Relaxed structures from a DFT study of these cases:
- HfCl4 adsorbed on a full inhibitor layer of FC6H4NH2 (bound by FC6H4NH2 → C6H5NF* + ½ H2; 5.4 per nm²) on bare Cu(111)
- the reaction [C6H5FN]* + HfCl4 → Cl* + [C6H5FN]HfCl3 at a full inhibitor layer of FC6H4NH2 (bound by FC6H4NH2 → C6H5NF* + ½ H2; 5.4 per nm²) on bare Cu(111)
- HfCl4 adsorbed on a full inhibitor layer of FC6H4NH2 (bound by FC6H4NH2 → C6H5NF* + ½ H2; 5.4 per nm²), less one molecule per cell, on bare Cu(111)
- the reaction HfCl4 → HfCl3* + Cl* at a full inhibitor layer of FC6H4NH2 (bound by FC6H4NH2 → C6H5NF* + ½ H2; 5.4 per nm²), less one molecule per cell, on bare Cu(111)
- the reaction [C6H5FN]* + HfCl4 → Cl* + [C6H5FN]HfCl3 at a full inhibitor layer of FC6H4NH2 (bound by FC6H4NH2 → C6H5NF* + ½ H2; 5.4 per nm²), less one molecule per cell, on bare Cu(111)

They can include metastable forms and reference structures, such as a clean host or a free molecule. Learned potentials proposed many of the starting structures, and made any amorphous part.

A slab (C42Cl4Cu108F7H35HfN7), relaxed in r2SCAN+rVV10 with the first 54 atoms held:
204
Lattice="13.0813 0 0 -6.5407 11.3288 0 0 0 30" pbc="T T F"
Cu 2.907 0 6
Cu 7.267 0 6
Cu 11.628 0 6
Cu 0.727 1.259 6
Cu 5.087 1.259 6
Cu 9.448 1.259 6
Cu -1.454 2.518 6
Cu 2.907 2.518 6
Cu 7.267 2.518 6
Cu 0.727 3.776 6
Cu 5.087 3.776 6
Cu 9.448 3.776 6
Cu -1.454 5.035 6
Cu 2.907 5.035 6
Cu 7.267 5.035 6
Cu -3.634 6.294 6
Cu 0.727 6.294 6
Cu 5.087 6.294 6
Cu -1.454 7.553 6
Cu 2.907 7.553 6
Cu 7.267 7.553 6
Cu -3.634 8.811 6
Cu 0.727 8.811 6
Cu 5.087 8.811 6
Cu -5.814 10.07 6
Cu -1.453 10.07 6
Cu 2.907 10.07 6
Cu 1.454 0 8.056
Cu 5.814 0 8.056
Cu 10.174 0 8.056
Cu -0.727 1.259 8.056
Cu 3.634 1.259 8.056
Cu 7.994 1.259 8.056
Cu 1.454 2.518 8.056
Cu 5.814 2.518 8.056
Cu 10.174 2.518 8.056
Cu -0.727 3.776 8.056
Cu 3.634 3.776 8.056
Cu 7.994 3.776 8.056
Cu -2.907 5.035 8.056
Cu 1.454 5.035 8.056
Cu 5.814 5.035 8.056
Cu -0.727 6.294 8.056
Cu 3.634 6.294 8.056
Cu 7.994 6.294 8.056
Cu -2.907 7.553 8.056
Cu 1.454 7.553 8.056
Cu 5.814 7.553 8.056
Cu -5.087 8.811 8.056
Cu -0.727 8.811 8.056
Cu 3.634 8.811 8.056
Cu -2.907 10.07 8.056
Cu 1.454 10.07 8.056
Cu 5.814 10.07 8.056
Cu -2.163 8.806 10.045
Cu 8.704 0.025 10.138
Cu 10.911 1.204 10.137
Cu 6.524 1.25 10.095
Cu -0.043 2.486 10.08
Cu 8.702 2.486 10.114
Cu 10.878 3.721 10.076
Cu 2.172 3.76 10.091
Cu -0.003 5.046 10.063
Cu 4.34 5.01 10.121
Cu -2.216 6.281 10.077
Cu 2.187 6.251 10.126
Cu 6.527 6.256 10.086
Cu 0.004 7.544 10.081
Cu 8.713 7.517 10.073
Cu 4.351 7.571 10.128
Cu 2.162 8.782 10.079
Cu 6.537 8.82 10.128
Cu 4.351 10.049 10.082
Cu -4.359 10.074 10.072
Cu -2.208 11.322 10.101
Cu 6.542 11.285 10.104
Cu 2.207 1.268 10.153
Cu 4.35 2.555 10.154
Cu 6.55 3.748 10.165
Cu 8.689 5.054 10.179
Cu 0.025 10.085 10.15
Cu 0.636 3.745 12.007
Cu -1.491 4.988 12.004
Cu -3.586 8.728 11.978
Cu 2.858 10.046 12.032
Cu 0.679 1.245 12.055
Cu 5.012 1.254 12.058
Cu 9.407 3.776 12.072
Cu 0.65 6.241 12.122
Cu 5.061 6.308 12.059
Cu -1.464 7.549 12.054
Cu 2.89 7.524 12.135
Cu 7.277 7.52 12.058
Cu -1.478 10.043 12.096
Cu 9.53 1.221 12.188
Cu 7.275 2.414 12.194
Cu 5.137 3.795 12.227
Cu 2.861 4.985 12.221
Cu 5.081 8.747 12.243
Cu 0.685 8.815 12.164
Cu -5.655 10.025 12.18
Cu 5.15 11.165 12.163
Cu 2.92 0.003 12.257
Cu 2.807 2.529 12.289
Cu 11.595 2.497 12.251
Cu 7.238 5.06 12.307
Cu -3.618 6.281 12.32
Cu 0.656 11.302 12.29
N 5.33 9.941 13.837
N 7.32 1.235 13.881
N 10.628 1.707 13.855
N 2.782 3.8 13.886
H 0.037 3.9 13.852
N 6.152 4.428 13.92
N -4.395 10.374 13.867
Cl 1.398 7.394 14.011
H 11.166 0.879 14.107
H 4.621 1.51 14.053
N -2.852 6.549 14.141
H 4.523 6.618 14.058
H -3.816 9.558 14.059
H 6.312 9.904 14.104
H 2.638 10.051 14.142
H 8.288 1.169 14.19
H 6.67 3.614 14.246
H 9.093 3.927 14.228
H -1.877 6.267 14.239
H 0.759 1.305 14.289
H 3.721 3.756 14.277
H 7.716 7.205 14.552
C 0.521 4.112 14.812
C 6.537 1.312 15.043
C 5.148 1.467 15.011
C 1.907 4.032 14.957
C 4.816 6.189 15.021
C 4.604 9.915 15.035
C 10.247 2.3 15.067
C 9.45 3.445 15.14
C 5.651 5.066 15.069
C 3.211 9.996 15.07
C -4.714 10.943 15.101
C 1.067 0.785 15.199
Cl -1.092 9.643 15.186
C -3.369 6.854 15.322
C 8.325 7.182 15.455
H -1.398 4.362 15.742
C -0.324 4.382 15.878
H 3.317 1.679 16.121
H 3.581 7.581 16.102
C 4.39 1.55 16.165
C 4.279 6.757 16.166
H 11.266 0.83 16.252
C 7.142 1.237 16.31
C 10.664 1.726 16.28
C 2.409 4.193 16.26
C 5.94 4.549 16.345
H -3.769 9.409 16.251
C 5.279 9.83 16.264
H 6.36 9.773 16.262
C 2.521 10.009 16.271
H 1.444 10.073 16.278
C -4.32 10.343 16.313
H 8.216 1.132 16.377
C 0.71 1.309 16.427
H 6.549 3.659 16.423
C 9.102 3.993 16.366
H 3.473 4.098 16.422
H 8.465 4.861 16.423
H 0.128 2.213 16.493
H -1.668 6.235 16.512
C -2.597 6.809 16.545
C 7.751 7.389 16.676
H 6.694 7.606 16.76
C 0.225 4.557 17.134
Hf -1.441 8.665 17.247
C 1.587 4.455 17.344
C 5.027 1.472 17.39
C 4.618 6.23 17.399
C 6.398 1.298 17.481
C 10.338 2.273 17.51
C 9.553 3.408 17.533
C 5.451 5.131 17.507
C 4.605 9.857 17.475
C 3.227 9.96 17.46
C 1.087 0.663 17.587
C -4.697 10.841 17.552
C -3.242 6.93 17.825
Cl 0.549 7.695 17.787
C 8.515 7.278 17.857
F -0.603 4.794 18.183
H 1.997 4.573 18.34
H 10.687 1.823 18.433
H 5.138 9.803 18.417
H 6.879 1.24 18.45
F 4.297 1.603 18.515
H 5.687 4.715 18.48
F 4.092 6.778 18.515
H -4.41 10.355 18.474
F 2.553 10.03 18.625
F 9.204 3.961 18.716
H -2.723 6.668 18.745
F 0.698 1.169 18.774
F 7.892 7.457 19.023
Cl -1.929 9.868 19.171

A slab (C42Cu108F7H35N7), relaxed in r2SCAN+rVV10 with the first 54 atoms held:
199
Lattice="13.0813 0 0 -6.5407 11.3288 0 0 0 27.5" pbc="T T F"
Cu 2.907 0 6
Cu 7.267 0 6
Cu 11.628 0 6
Cu 0.727 1.259 6
Cu 5.087 1.259 6
Cu 9.448 1.259 6
Cu -1.454 2.518 6
Cu 2.907 2.518 6
Cu 7.267 2.518 6
Cu 0.727 3.776 6
Cu 5.087 3.776 6
Cu 9.448 3.776 6
Cu -1.454 5.035 6
Cu 2.907 5.035 6
Cu 7.267 5.035 6
Cu -3.634 6.294 6
Cu 0.727 6.294 6
Cu 5.087 6.294 6
Cu -1.454 7.553 6
Cu 2.907 7.553 6
Cu 7.267 7.553 6
Cu -3.634 8.811 6
Cu 0.727 8.811 6
Cu 5.087 8.811 6
Cu -5.814 10.07 6
Cu -1.453 10.07 6
Cu 2.907 10.07 6
Cu 1.454 0 8.055
Cu 5.814 0 8.055
Cu 10.174 0 8.055
Cu -0.727 1.259 8.055
Cu 3.634 1.259 8.055
Cu 7.994 1.259 8.055
Cu 1.454 2.518 8.055
Cu 5.814 2.518 8.055
Cu 10.174 2.518 8.055
Cu -0.727 3.776 8.055
Cu 3.634 3.776 8.055
Cu 7.994 3.776 8.055
Cu -2.907 5.035 8.055
Cu 1.454 5.035 8.055
Cu 5.814 5.035 8.055
Cu -0.727 6.294 8.055
Cu 3.634 6.294 8.055
Cu 7.994 6.294 8.055
Cu -2.907 7.553 8.055
Cu 1.454 7.553 8.055
Cu 5.814 7.553 8.055
Cu -5.087 8.811 8.055
Cu -0.727 8.811 8.055
Cu 3.634 8.811 8.055
Cu -2.907 10.07 8.055
Cu 1.454 10.07 8.055
Cu 5.814 10.07 8.055
Cu 0.011 7.549 10.036
Cu 2.181 1.213 10.077
Cu 10.874 1.264 10.07
Cu 4.386 2.468 10.109
Cu 8.696 2.491 10.094
Cu 10.906 3.745 10.072
Cu 2.168 3.754 10.108
Cu 6.525 3.77 10.093
Cu 0.009 5.008 10.085
Cu 4.314 5.001 10.104
Cu 8.702 5.056 10.124
Cu -2.209 6.277 10.085
Cu 2.196 6.263 10.088
Cu 6.533 6.253 10.096
Cu 8.712 7.539 10.1
Cu 4.371 7.557 10.084
Cu -2.203 8.807 10.086
Cu 2.19 8.825 10.109
Cu 6.52 8.832 10.146
Cu 4.337 10.045 10.082
Cu -0.004 10.089 10.093
Cu -6.515 11.303 10.056
Cu 6.545 1.252 10.154
Cu -0.024 2.529 10.162
Cu -4.354 10.03 10.171
Cu -2.212 11.323 10.168
Cu 2.184 11.306 10.217
Cu 5.141 11.325 11.932
Cu 2.926 2.417 12.039
Cu 9.504 3.813 12.013
Cu 0.708 6.311 12.029
Cu -1.374 7.534 12.01
Cu 0.727 1.252 12.059
Cu 7.258 2.596 12.143
Cu 4.999 3.749 12.095
Cu -1.435 5.019 12.064
Cu 5.028 6.259 12.062
Cu 2.887 7.513 12.073
Cu 7.206 7.516 12.059
Cu 0.749 8.811 12.082
Cu -1.469 9.992 12.109
Cu 9.42 1.3 12.193
Cu 0.731 3.745 12.248
Cu 7.221 5.054 12.222
Cu -3.606 8.682 12.199
Cu 5.069 8.747 12.227
Cu 7.259 10.036 12.247
Cu 0.755 11.295 12.242
Cu 5.052 1.197 12.287
Cu 11.62 2.503 12.274
Cu 2.853 5.026 12.287
Cu 9.458 6.251 12.263
Cu 2.956 10.035 12.33
Cu -3.67 11.279 12.322
N 6.24 0.611 13.771
N 10.567 1.722 13.804
N 7.361 3.843 13.775
N 1.822 4.302 13.878
H 0.684 6.766 13.901
N -3.427 7.449 13.868
N 4.316 9.643 13.857
N -4.757 10.556 13.879
H 10.794 0.751 14.002
H 5.017 10.365 14.026
H 0.33 1.534 14.137
H 6.632 1.492 14.106
H 8.304 3.732 14.147
H 6.983 7.034 14.115
H -2.448 7.498 14.145
H 5.038 5.175 14.162
H -4.252 9.722 14.175
H 2.335 3.505 14.25
H 2.8 7.474 14.437
H -2.447 4.333 14.534
C 0.532 6.164 14.804
C 6.479 3.738 14.872
C 5.27 4.431 14.925
C 1.159 4.923 14.944
H 1.506 10.419 14.965
C -0.503 11.167 14.957
C 0.523 0.988 15.064
C 10.253 2.275 15.057
C 7.522 7.15 15.06
C -4.176 7.352 15.057
C 4.08 9.065 15.12
C -5.271 11.136 15.052
H 3.996 0.44 15.225
C 10.333 3.645 15.323
C 3.269 7.944 15.301
C 0.576 10.48 15.523
H -0.565 7.764 15.714
C -1.71 11.225 15.656
C -0.166 6.765 15.837
H 9.842 0.348 15.923
H 7.747 2.372 15.939
C 6.811 2.914 15.957
C 4.401 4.274 15.996
C 9.925 1.411 16.116
H 3.491 4.848 16.056
H 5.323 10.496 16.133
C 0.007 1.503 16.247
C 1.117 4.337 16.22
H 5.733 6.898 16.23
C 6.802 7.06 16.24
H -0.579 2.409 16.251
C -3.542 7.473 16.304
H -2.479 7.66 16.345
H -4.475 9.588 16.303
C 4.672 9.639 16.256
C -5.043 10.507 16.285
H 1.644 3.407 16.392
C 10.106 4.129 16.607
C 3.048 7.424 16.57
H 2.403 6.571 16.726
H -2.913 5.185 16.824
C 0.485 9.924 16.793
C -1.818 10.66 16.922
C 5.959 2.755 17.038
C 4.75 3.428 17.03
C -0.24 6.114 17.055
H 1.324 9.407 17.244
C 0.413 4.913 17.268
C 0.267 0.855 17.44
C 9.73 1.879 17.405
C 7.473 7.165 17.446
C -4.243 7.371 17.498
C 4.458 9.133 17.527
C -0.713 10.038 17.476
H -2.731 10.737 17.496
C -5.525 11.022 17.477
C 9.822 3.242 17.629
C 3.645 8.023 17.665
H 6.22 2.107 17.866
F 3.896 3.269 18.061
F -0.932 6.682 18.063
H 9.504 1.204 18.221
H 0.376 4.44 18.242
H 4.929 9.577 18.396
H -5.337 10.52 18.419
H -3.733 7.45 18.45
F -0.23 1.368 18.583
F 6.772 7.077 18.592
F -0.812 9.531 18.717
F 9.629 3.72 18.871
F 3.422 7.512 18.889

A slab (C36ClCu108F6H30N6), relaxed in r2SCAN+rVV10 with the first 54 atoms held:
187
Lattice="13.0813 0 0 -6.5407 11.3288 0 0 0 30" pbc="T T F"
Cu 2.907 0 6
Cu 7.267 0 6
Cu 11.628 0 6
Cu 0.727 1.259 6
Cu 5.087 1.259 6
Cu 9.448 1.259 6
Cu -1.454 2.518 6
Cu 2.907 2.518 6
Cu 7.267 2.518 6
Cu 0.727 3.776 6
Cu 5.087 3.776 6
Cu 9.448 3.776 6
Cu -1.454 5.035 6
Cu 2.907 5.035 6
Cu 7.267 5.035 6
Cu -3.634 6.294 6
Cu 0.727 6.294 6
Cu 5.087 6.294 6
Cu -1.454 7.553 6
Cu 2.907 7.553 6
Cu 7.267 7.553 6
Cu -3.634 8.811 6
Cu 0.727 8.811 6
Cu 5.087 8.811 6
Cu -5.814 10.07 6
Cu -1.453 10.07 6
Cu 2.907 10.07 6
Cu 1.454 0 8.056
Cu 5.814 0 8.056
Cu 10.174 0 8.056
Cu -0.727 1.259 8.056
Cu 3.634 1.259 8.056
Cu 7.994 1.259 8.056
Cu 1.454 2.518 8.056
Cu 5.814 2.518 8.056
Cu 10.174 2.518 8.056
Cu -0.727 3.776 8.056
Cu 3.634 3.776 8.056
Cu 7.994 3.776 8.056
Cu -2.907 5.035 8.056
Cu 1.454 5.035 8.056
Cu 5.814 5.035 8.056
Cu -0.727 6.294 8.056
Cu 3.634 6.294 8.056
Cu 7.994 6.294 8.056
Cu -2.907 7.553 8.056
Cu 1.454 7.553 8.056
Cu 5.814 7.553 8.056
Cu -5.087 8.811 8.056
Cu -0.727 8.811 8.056
Cu 3.634 8.811 8.056
Cu -2.907 10.07 8.056
Cu 1.454 10.07 8.056
Cu 5.814 10.07 8.056
Cu 8.717 0.007 10.122
Cu 2.172 1.224 10.072
Cu 6.532 1.225 10.072
Cu 10.917 1.218 10.149
Cu 4.379 2.526 10.089
Cu 8.732 2.502 10.084
Cu 10.882 3.733 10.104
Cu 2.157 3.758 10.099
Cu 6.533 3.777 10.101
Cu -0.006 5.006 10.104
Cu 4.328 4.996 10.149
Cu 2.193 6.245 10.091
Cu -2.226 6.255 10.075
Cu 6.528 6.262 10.099
Cu 0.018 7.536 10.054
Cu 8.715 7.529 10.095
Cu 4.377 7.567 10.099
Cu -2.193 8.802 10.081
Cu 2.162 8.796 10.072
Cu 6.541 8.83 10.148
Cu -4.349 10.033 10.135
Cu -0.014 10.058 10.08
Cu 4.359 10.054 10.083
Cu -2.21 11.308 10.12
Cu 6.534 11.3 10.117
Cu -0.028 2.533 10.158
Cu 8.681 5.047 10.201
Cu 7.28 2.448 12.03
Cu 2.945 2.465 12.024
Cu -1.388 7.483 11.972
Cu 5.09 1.247 12.088
Cu 0.722 1.269 12.062
Cu 9.401 3.782 12.12
Cu -1.464 4.994 12.078
Cu 0.707 6.291 12.082
Cu 5.027 6.301 12.079
Cu 2.879 7.531 12.059
Cu 7.23 7.516 12.071
Cu -3.593 8.678 12.15
Cu 0.722 8.786 12.123
Cu -1.489 10.044 12.114
Cu 2.869 10.024 12.05
Cu 0.715 11.321 12.15
Cu 2.931 0.032 12.244
Cu 9.432 1.221 12.201
Cu 5.096 3.712 12.239
Cu 5.052 8.752 12.246
Cu -5.677 10.049 12.205
Cu 5.109 11.195 12.178
Cu 11.617 2.496 12.255
Cu 0.732 3.757 12.264
Cu 2.897 5.008 12.251
Cu 7.207 5.031 12.31
Cu 9.436 6.233 12.317
N 10.518 1.84 13.766
N 1.946 4.273 13.836
N -3.189 7.536 13.8
N 5.233 9.943 13.837
N -4.575 10.648 13.847
N 6.2 4.248 13.859
H 1.353 6.91 13.965
H -2.18 7.586 13.962
H -0.036 1.12 14.064
H 5.119 6.724 14.122
H 6.218 9.922 14.1
Cl -0.221 10.082 14.073
H 10.834 0.969 14.193
H 2.366 3.42 14.201
H 6.735 3.455 14.211
H -3.975 9.889 14.165
H 2.541 10.009 14.185
H 7.363 6.943 14.502
H -1.807 4.251 14.675
C 9.894 2.606 14.793
C 1.021 6.314 14.823
C 5.431 4.737 14.928
C 1.381 4.967 14.914
C 4.882 6.024 14.93
C 1.57 0.024 14.999
C 0.485 0.906 14.997
C 4.518 9.896 15.048
C -3.76 7.614 15.085
C 3.123 9.939 15.106
H 8.424 1.097 15.206
C 10.4 3.851 15.183
C 7.985 7.284 15.328
C 8.816 2.063 15.505
H 0.173 8.027 15.802
C 0.398 6.972 15.875
H 5.541 2.899 16.035
C 5.168 3.917 16.038
C 4.116 6.489 15.99
H 3.694 7.485 15.985
H -1.925 8.254 16
C 1.172 4.324 16.142
C -0.016 1.45 16.17
H -0.879 2.105 16.163
C -2.96 7.989 16.175
H -3.459 10.475 16.249
C -4.326 11.123 16.224
H 1.523 3.309 16.262
C 9.857 4.53 16.27
C 5.218 9.808 16.265
H 6.301 9.767 16.251
C 2.447 9.901 16.318
H 1.367 9.952 16.357
C 8.289 2.718 16.607
H -2.822 5.478 16.6
C 7.47 7.317 16.614
H 6.444 7.036 16.815
C 8.816 3.947 16.966
C 0.139 6.274 17.038
C 4.444 4.381 17.124
C 3.933 5.668 17.086
H 7.493 2.283 17.198
C 0.537 4.958 17.197
C 1.738 0.344 17.406
C 0.613 1.148 17.362
C -3.462 8.017 17.468
C 3.175 9.813 17.491
C 4.558 9.763 17.481
C 8.293 7.686 17.664
H 4.258 3.753 17.987
F 8.307 4.577 18.039
H 0.37 4.449 18.138
F 3.238 6.131 18.141
F -0.47 6.909 18.06
H -2.833 8.284 18.308
H 2.224 0.145 18.353
H 5.106 9.688 18.413
F 0.132 1.674 18.508
F 2.52 9.778 18.664
F 7.784 7.711 18.909
